Calculated properties

With CCSD(T)//ωB97X-D3(BJ), we obtain for gaseous W(NH2) (name: amidotungsten) (remark: not checked against measurements; a ground state's spin is unsure) an IE_v of 6.90 eV, an adiabatic ionization energy (AIE) of 6.90 eV, a vertical electron affinity (VEA) of 0.46 eV and an AEA of 0.59 eV. With r2SCAN+rVV10, we obtain for Si substituting for Ti at the coincidence interface of C54 TiSi2(001) with two sheets of graphene (one antisite atom per 0.59 nm², matched at 1:4 surface cells, rotated by 0.1°, graphene strained by -2.8% and -3.4%, with a the shortest axis and c the longest) (remark: not checked against measurements; an idealized interface, with no sites tried inside the graphene) a ΔE_seg (free surface) for an antisite atom moving from a bulk TiSi2 substitutional site onto the TiSi2 fracture surface, negative if bound of -3.32 eV.